crystal & space group & method & Debye temperature derived from elastic moduli [K] \\
\hline
K2MgSnTe4 & I-42m, no. 121 & DFT (PBEsol) & 162.9 \\
Zr2AlN & C2/m & DFT (PBEsol) & 505.7 \\
Zr4N5 & C2/m, no. 12 & DFT (PBEsol) & 630.5 \\
YNiAl2 & Cmcm, no. 63 & r2SCAN meta-GGA & 464.7 \\